First-principles data

the sublimation 1/2 Cd2(S2CNEt2)4(s) → CdC10H20N2S4(g) (molecular crystal, space group P21/c, 2 formula units per primitive cell) was studied in r2SCAN+rVV10//rev-vdW-DF2 (remark: the same calculation in rev-vdW-DF2 missed its lab check on differences between like compounds), where its static-lattice sublimation energy equals 174.8 kJ mol⁻¹ and its molar enthalpy of sublimation at T = 298 K equals 171.3 kJ mol⁻¹.
Within r2SCAN ΔSCF on r2SCAN+rVV10 geometries, an F atom (bonded to C, and to Zr of the surface) of intact adsorbed hexafluoroacetylacetone (enol) on clean m-ZrO2(-111) (θ = 0.75 nm⁻²) (remark: not checked against measurements; at best metastable, as a reacted form is lower) is found to have a F 1s binding energy minus that of F bonded to C in gaseous hexafluoroacetylacetone at 1.35 Å from its non-hydrogen neighbor of -1.66 eV, an initial-state part of the F 1s shift (relative to F bonded to C in gaseous Hhfac, 1.35 Å from its heavy neighbour) of 0.09 eV and a final-state (screening) part of the F 1s shift (relative to F bonded to C in gaseous Hhfac, 1.35 Å from its heavy neighbour) of -1.75 eV.
Within LAK on r2SCAN geometries, an O atom (bonded to 1 In and 2 Zn; 2.90 Å from the defect) at an O vacancy holding one H (charge +1; as H on metal; the missing O was bonded to 1 In and 3 Zn; nearest metals Zn at 2.0 Å, Zn at 2.0 Å, In at 2.4 Å, Zn at 2.4 Å and Zn at 3.2 Å) in amorphous ternary oxide containing indium and zinc in a mole ratio of 1 to 3 (remark: such values missed their lab check; a learned potential made the glass) is found to have a ¹⁷O quadrupole coupling C_Q (eQV_zz/h) of 3.60 MHz.
Within RPBE, NH2 adsorbed on Ru(0001), with a quarter layer of O in hcp hollows (2×2) (coverage 0.99 per nm², intact) is found to have a minimum N-Ru distance between adsorbate N and surface Ru of 2.10 angstrom.
Within HSE06, the Ti_{Si}–V_{C} center in 4H-silicon carbide (4H polytype, charge -1, spin 1/2, on the hexagonal site of C and the quasi-cubic site of Si, about Cs symmetry, nucleus: Si with 4 C at 1.88 to 1.89 Å, 5.18 Å from the atom with the most spin, mean of 2 alike) is found to have a spin-up minus spin-down electron count in the atom's Voronoi cell of 0.018 electrons, a site-projected net spin of s character (PAW sphere) of 0.003 electrons, a spin-up minus spin-down p occupation in the atom's PAW sphere of 0.008 electrons and a d-projected spin magnetization within the atom's PAW sphere of 0.002 electrons.
Within B3LYP-D4/C-PCM, the fourth intermediate in the aqueous cleavage of the Si-Si bond of Si(OH)F2-SiH3 (a cluster model of silicon) by HF2⁻ (3 further explicit waters, etchant at 1 mol/L, associative path; at this point: with the bond broken and a new group on the center) is found to have an internuclear distance of the scissile Si–Si bond to the leaving group of 4.812 angstrom.
Within r2SCAN on HSE06 geometries, the Ga_{Si}–V_{Si} center in silicon (charge 0, spin 1/2, about Cs symmetry, nucleus: Ga with 3 Si at 2.37 to 2.38 Å, part of the defect, 4.06 Å from the atom with the most spin) (remark: rough, as it's sensitive to the k-mesh; the isotropic part lacks core polarization; in a test radical the isotropic part was over 25% off the all-electron value) is found to have a gallium-69 contact hyperfine constant of -3.22 MHz and a Ga-69 dipolar hyperfine constant A_dip (A∥ = A_iso + 2A_dip) of 3.71 MHz.
Within HSE06 on r2SCAN geometries, an O atom (bonded to 3 Ga at 1.86 to 1.92 Å) in a-Ga2O3 (undefected host, quenched structure no. 4) (remark: such values missed their lab check; a learned potential made the glass) is found to have a ¹⁷O quadrupole coupling C_Q (eQV_zz/h) of 6.40 MHz.
aluminum- and scandium-doped Pca2_1 HfO2 with the two dopants on 3.12% and 3.12% of the cation sites respectively and 1.56% of the O sites vacant for charge compensation (mechanically free, single SQS configuration Hf30AlScO63, uniform polarization flip, spacer layers turn polar and polar layers turn into spacers) was studied in LDA (remark: not checked against measurements; another path to the same state is lower), where its ferroelectric switching energy barrier equals 128.6 meV per formula unit.
H_{i} in aluminum nitride (net spin moment: 1 μB for charge 0, 0 μB for charge -1) was studied in HISS (remark: one charge is never the lowest (negative U)), where its ΔQ in the one-dimensional configuration coordinate diagram (0/-1) equals 1.57 amu^½ Å and its maximum ionic displacement between the 0 and -1 charge states equals 0.24 angstrom.
the reaction Mo(CO)4* → Mo(CO)3* + CO* on Si-terminated tetragonal MoSi2(112) was studied in rev-vdW-DF2 (remark: this method puts whole depositions too far uphill), where its ΔE_r (each adsorbed species calculated separately) equals -0.26 eV.
The reaction Ru(tmm)(CO)3 → Ru(tmm)(CO)2* + CO (Ru(tmm)(CO)3 = tricarbonyl(trimethylenemethane)ruthenium) on amorphous SiO2 dried to 1.4 free OH per nm², with strained Si atoms exposed (at a gas pressure of 10 Pa, in a 1.45 nm² simulation cell) was studied in transition-state theory on optB88-vdW//r2SCAN+rVV10 (remark: r2SCAN+rVV10 missed its lab check on sticking probabilities; a lower path may exist; one patch of a glass that a learned potential made; the slab has a lower form; with estimated vibrations), where its log10 of the net rate per site in s⁻¹ at 150 °C, ignoring competing reactions equals -13.1, its log10 of the net rate per site in s⁻¹ at 250 °C, ignoring competing reactions equals -10.8, its log10 of the net rate per site in s⁻¹ at 350 °C, ignoring competing reactions equals -9.2 and its log10 of the net rate per site in s⁻¹ at 450 °C, ignoring competing reactions equals -8.1.
the reaction MoO2(acac)2* + O* → MoO2(CH3C(O)CHC(CH2)O)(acac)* + OH* on Mo(321) (acac: acetylacetonate) was studied in rev-vdW-DF2 (remark: the barrier may be far too high, as the path may not begin at the reactant's lowest pose), where its d_TS(C-H), breaking bond equals 1.46 angstrom, its length of the forming H-O bond in the transition state equals 1.15 angstrom, its abs(ν_imag) at the TS, rigid slab equals 1070 1/cm, its net Bader charge of the adsorbate at the transition state equals -3.61 e and its ZPE correction to the forward barrier equals -0.09 eV.
Within HSE06 on r2SCAN geometries, an O atom (bonded to 1 Ga and 2 Zn at 1.81 to 1.95 Å) in amorphous ternary oxide containing gallium and zinc in a mole ratio of 1 to 2 (undefected host, quenched structure no. 2) (remark: such values missed their lab check; a learned potential made the glass) is found to have a ¹⁷O quadrupole coupling C_Q (eQV_zz/h) of 4.59 MHz.
Within r2SCAN, Al0.75Sc0.25N in the NaCl (B1) structure containing 2.08% gadolinium on the metal sites (0 GPa, Al35Sc12GdN48 quasirandom supercell, single configuration) (remark: the same calculation in r2SCAN+rVV10 missed its lab check) is found to have an energy difference from the wurtzite phase, E − E_wurtzite of 227.8 meV per formula unit.
Al(CH3CH(CH2)CH3)I2 adsorbed on Al-terminated θ-CuAl2(001) was studied in rev-vdW-DF2 (remark: this method missed its lab check), where its ΔE_ads (negative for stable adsorption) equals -2.10 eV and its ΔE_form (ref. Al(s), CH4(g), HI(g), H2(g)) equals -1.50 eV.
Within HISS, an O vacancy with added N near the interface of amorphous Al2O3 on bixbyite In2O3(001) (7.3 Å into the bixbyite In2O3 from interface 1) (remark: one site in one model; includes a wider rearrangement of the stack; not checked against measurements) is found to have an energy gained by binding a free N atom with the Fermi level at the top of the valence band of bixbyite In2O3 of 3.08 eV.
O on P's site in zinc-blende GaP (F-43m) (charge -1, no free-carrier scattering, 1e20 defects/cm³) was studied in r2SCAN + T-matrix and Boltzmann transport (remark: this method missed its lab check on dopants that give free carriers; the defect's scattering is probably a little low), where its κ_ph at T = 200 K equals 56.3 W m⁻¹ K⁻¹, its κ_ph at T = 400 K equals 31.5 W m⁻¹ K⁻¹ and its κ_ph at T = 600 K equals 22.6 W m⁻¹ K⁻¹.
Within rev-vdW-DF2, IrF6 adsorbed on Ir(211) precovered with 3.7 Al per nm² (1.09 nm² cell) (remark: this method missed its lab check on clean surfaces; the surface itself rearranges; it may split as it lands) is found to have a ΔE_ads (negative for stable adsorption) of -5.51 eV.
rhombohedral InGaZnO4 (R3m) with Ge substituting for 25% of the Zn (3.1×10²¹ dopants per cm³) (crystalline, Ga and Zn in distinct layers, ordered neutral dopants, lattice constants fixed at pristine r2SCAN values, SOC neglected) was studied in TASK on r2SCAN geometries (remark: the same calculation in HSE06 missed its lab check), where its calculated ΔE_g (undoped host, same electron density, jellium background) equals -0.173 eV, its absorption-edge upshift ΔE (undoped host + jellium, same electron concentration n) equals 2.518 eV, its optical effective mass for the same electron doping modelled by a uniform neutralising background instead of dopants equals 0.762 m₀ and its unscreened plasma frequency of the undoped host with the same number of electrons in a jellium background equals 3.33 eV.
The reaction O-H* + AlMe2(OiPr) → O-AlMe(OiPr)* + CH4 (first ligand exchange) on OH-functionalized amorphous InGaZnO4 (6.9 groups/nm²) (periodic cell with a 1.16 nm² cross section) was studied in rev-vdW-DF2//r2SCAN+rVV10 (remark: r2SCAN+rVV10 missed its lab check on barriers; one patch of a glass that a learned potential made; the saddle covers only part of the step), where its E_a (from the adsorbed state) equals 0.74 eV, its E_TS relative to the separated reactants equals -1.92 eV and its E_a,rev (from adsorbed products) equals 1.73 eV.
The etch step (*N)2(*NH)Si(NH2) + HCl(g) → (*N)2(*NH)SiCl + NH3(g) (HCl replacing NH2) on amorphous Si3N4 with 4.3 NH2 and 4.3 NH per nm² (at the Si that starts bonded to N at 1.71, N at 1.71, N at 1.81 and N at 1.85 Å, whose 1.71 Å bond breaks, 1.16 nm² cell) was studied in r2SCAN+rVV10 (remark: its edge-sharing tetrahedra may be unusually reactive; one patch of a glass that a learned potential made; one site of one small amorphous model; the surface is metastable, as it has a lower form), where its d(Si–Cl) of the new bond in the product equals 2.11 angstrom.
heavily Te-doped 4H-SiC (P6_3mc) with 2.78% substitution on the C sublattice (1.3×10²¹ cm⁻³) (periodic array of neutral dopants, site beside 4 Si (hexagonal), at the undoped r2SCAN lattice, third-lowest competing form, site symmetry 3m) was studied in r2SCAN (remark: not checked against measurements), where its energy relative to the preferred form with site symmetry m equals 0.25 eV, its average bond length around Te equals 2.365 angstrom, its minimum nearest-neighbour distance of Te equals 2.349 angstrom, its largest distance from Te to a nearest neighbor equals 2.370 angstrom and its distance of Te from the ideal lattice position equals 0.06 angstrom.
Within one-shot HSE06 on r2SCAN+rVV10 orbitals and geometries, a free-standing (110) film of 8 cation layers cut from zinc blende (F-43m) ZnO (indexed on a 4.5 × 4.5 × 4.5 Å cell, bare) (remark: this method missed its lab check; the k-mesh can miss a band edge) is found to have a bulk-referenced ionization potential (average of the two surfaces) of 7.28 eV.
Within transition-state theory on optB88-vdW//r2SCAN+rVV10, the reaction [C6H5N]H* + Ru(EtCp)(dmpd) → [C6H5N]Ru(EtCp)* + Hdmpd (Ru(EtCp)(dmpd) = (2,4-dimethylpentadienyl)(ethylcyclopentadienyl)ruthenium) at a full inhibitor layer of aniline (bound by aniline → C6H6N* + ½ H2; 4.5 per nm²), less one molecule per cell, on clean TiN(100) (at a gas pressure of 10 Pa, in a 1.78 nm² simulation cell) (remark: not checked against measurements; from a constrained structure, not a true saddle; its electronic state is in doubt; with estimated vibrations) is found to have a log10 of the rate constant from the adsorbed state in s⁻¹ at 250 °C of -31.7.
Fe on In's site in bixbyite In2O3 (Ia-3) (on the In site with 6 O neighbours at a mean 2.19 Å, net spin 4 μB at charge +1 and 5 μB at charge 0) was studied in HISS (remark: such values missed their lab check), where its E_em^vert (e⁻ capture, initial q = +1) equals 1.56 eV.
An O atom (bonded to 3 In at 2.03 to 2.14 Å) in amorphous mixed oxide of indium, gallium and zinc in the atomic proportions 10:1:1 (undefected host, quenched structure no. 3) was studied in r2SCAN with semicore states (remark: such values missed their lab check; a learned potential made the glass), where its ¹⁷O quadrupole coupling C_Q (eQV_zz/h) equals 3.69 MHz.
Within r2SCAN + Boltzmann transport with electron-phonon scattering, hcp hafnium is found to have a ρ_a(295 K), phonon-limited of 27.6 uOhm cm, a c-axis phonon-limited resistivity at 295 K of 26.1 uOhm cm, a 295 K lattice-scattering resistivity ρ_ph (harmonic mean over the three principal axes) of 27.1 uOhm cm and a λ_mfp at 295 K, from ρλ/ρ_e-ph of 5.21 nm.
the gas-phase ion-pair formation e⁻ + CuCp(PF3) → CuCp⁺ + PF3⁻ + e⁻ was studied in PBE0-D3(BJ)//ωB97X-D3(BJ) (remark: not checked against measurements), where its thermochemical reaction threshold ΔE(0 K) equals 9.59 eV.
Within rev-vdW-DF2, scission of surface-bound Al(CH3)Cl2 into surface-bound AlCl2 and CH3 on Rh(111) is found to have a d_TS(Al-C), breaking bond of 2.37 angstrom, an abs(ν_imag) at the TS, rigid slab of 32 1/cm, a net Bader charge of the adsorbate at the transition state of 0.47 e and a ZPE correction to the forward barrier of -0.02 eV.
Within ωB97M-V//r2SCAN+rVV10, the reaction HfCl4 → HfCl3* + Cl* at a full inhibitor layer of trimethoxy(propyl)silane (bound by Si(nPr)(OMe)3 + H* → SiC5H13O2* + CH4O; 2.5 per nm²), less one molecule per cell, on a-HfO2 slab with 6.7 surface OH per nm² (lateral cell area: 1.19 nm²) (remark: not checked against measurements; one patch of a glass that a learned potential made) is found to have a ΔE, separated reactants → adsorbed products of -1.43 eV.
A Ga atom (neighbours O at 1.89, 1.91, 1.91, 1.93 and 2.08 Å; nearest metal Ga at 2.81 Å; 4.93 Å from the defect) at an O vacancy (charge +1; the missing O was bonded to 1 In, 1 Ga and 1 Zn; nearest metals Ga at 1.9 Å, Zn at 2.3 Å, In at 2.5 Å, Ga at 3.2 Å and Zn at 3.2 Å) in amorphous mixed oxide of indium, gallium and zinc in the atomic proportions 1:2:1 was studied in HSE06 on r2SCAN geometries (remark: not checked against measurements; a learned potential made the glass; this method's Ga and In couplings were 30 to 70% too small in two measured radicals; the isotropic part lacks core polarization; this form is never the stable one in HSE06), where its isotropic ⁶⁹Ga hyperfine interaction A_iso equals 84.0 MHz, its ⁶⁹Ga principal hyperfine coupling (smallest in magnitude) equals 81.0 MHz, its gallium-69 principal hyperfine parameter A of intermediate magnitude equals 81.0 MHz and its ⁶⁹Ga hyperfine principal value (largest in magnitude) equals 90.0 MHz.